Formula  Symmetry  Case  Functional  Remark  ²⁹Si isotropic hyperfine coupling constant [MHz]  Silicon-29 dipolar hyperfine coupling constant (A∥ − A_iso)/2 [MHz]
3C-SiC  F-43m  Co on Si's site, 3C polytype, charge -2, spin 3/2, about Td symmetry, nucleus: Si with 4 C at 1.82 to 1.90 Å, 3.07 Å from the atom with the most spin, mean of 12 alike  PBEsol on HSE06 geometries  the isotropic part lacks core polarization  -0.83  -0.07
elemental silicon  -  selenium–indium defect pair (Se_Si–In_Si), charge 0, spin 1/2, about C3v symmetry, nucleus: Si with 4 Si at 2.35 to 2.36 Å, 5.82 Å from the atom with the most spin, mean of 3 alike  r2SCAN on HSE06 geometries  probably depends on the cell's size; the isotropic part lacks core polarization  -16.7  -0.31
α-quartz silicon dioxide  -  potassium–germanium defect pair (Kᵢ–Ge_Si), charge 0, spin 1/2, about C1 symmetry, nucleus: Si with 4 O at 1.60 to 1.65 Å, 3.3 Å from the atom with the most spin  HSE06  this charge is never the stable one; the isotropic part lacks core polarization  -5.11  -0.68
zinc-blende SiGe  F-43m  Ag on Si's site, an ordered alloy, charge -2, spin 1/2, about C1 symmetry, nucleus: Si with 4 Ge at 2.40 Å, 6.04 Å from the atom with the most spin  HSE06  the isotropic part lacks core polarization  -13.1  -2.24
β-trisilicon tetranitride  P6₃/m, No. 176  iridium interstitial defect (Irᵢ), charge -2, spin 1/2, about C3h symmetry, nucleus: Si with 4 N at 1.72 to 1.74 Å, 6.05 Å from the atom with the most spin, mean of 6 alike  DD-PBE0 on HSE06 geometries  this charge is never the stable one; the isotropic part lacks core polarization  -1.13  -0.05
hafnium orthosilicate  I4₁/amd, No. 141  vacancy–titanium defect pair (v_Hf–Ti_Hf), charge -1, spin 1/2, about C1 symmetry, nucleus: Si with 4 O at 1.61 to 1.69 Å, 1.69 Å from the atom with the most spin  DD-PBE0 on HSE06 geometries  this charge is never the stable one; the isotropic part lacks core polarization  32.9  -1.06
sinoite (disilicon dinitride oxide)  -  cobalt replacing silicon (Co_Si), charge -2, spin 3/2, about C1 symmetry, nucleus: Si with 1 O at 1.64 Å and 3 N at 1.64 to 1.74 Å, 2.98 Å from the atom with the most spin  HSE06  the isotropic part lacks core polarization  -0.94  -0.51
alpha-Al2O3  R-3c  Ge on Al's site next to Si on Al's site, charge +1, spin 1/2, about C1 symmetry, nucleus: Si with 6 O at 1.73 to 1.88 Å, part of the defect, 3.69 Å from the atom with the most spin  PBEsol on HSE06 geometries  this charge is never the stable one; the isotropic part lacks core polarization  -18.8  -0.73